DFT-r2SCAN predicts that NdO4Ta (C2/c, No. 15) has a mean Nd Bader volume of 15.7 Å^3, a mean Ta Bader volume of 9.7 Å^3 and a mean O Bader volume of 13.6 Å^3.
DFT-r2SCAN gives CuSiO3·H2O dioptase a separation of the two highest valence bands in the VBM spin channel of 0.00 eV.
r2SCAN+U gives NiMn15O32 (R-3m) a net magnetic moment μ of 0.9 μB/atom.
r2SCAN+rVV10 shifted to the HSE06 gap predicts that BrCl2RbZn (P21/m, No. 11) has a threshold energy for direct absorption of 1 per micrometer of 5.62 eV, a computed absorption threshold measured from the band-gap energy of 0.06 eV, a threshold energy for direct absorption of 10 per micrometer of 6.18 eV, a coefficient of direct absorption for 589 nm light of 0.00 per μm and a theoretical maximum power conversion efficiency of a 0.5 μm thick solar cell from direct absorption of 0.0 %.